formula & symmetry & method & γ$_{surf}$ [J/m^2] \\
\hline
rhombohedral Zn$_2$AuInS$_4$(10$\bar{1}$7) surface & R$\bar{3}$m, rhombohedral & r²SCAN & 0.55 \\